PBE+D3(BJ) predicts that monoclinic Hf3ZrSSe7 [Cm, no. 8] has an E_f of -1.38 eV per atom.